First-principles data

## CoCu<sub>9</sub>Al<sub>2</sub> in No. 164, at a pressure of 2.5 GPa
LDA (VWN) results
net magnetization: 0.1 μB/atom

## HfP in No. 194
PBE results
density of states within about 0.2 eV of the Fermi energy: 0.489 states/eV per atom
Fermi velocity averaged over the Fermi surface: 5.088 10⁵ m/s

## Hf<sub>2</sub>Zr<sub>2</sub>C<sub>3</sub>N in No. 166
optB88-vdW results
cell volume per atom: 13 Å³/atom

## GaAl2N3 in Immm, +1.6% uniaxial strain along [100]
PBEsol results
maximum first-shell N–neighbour separation r<sub>max</sub>: 2.109 Å
mean transverse strain ε<sub>trans</sub>: -0.271 %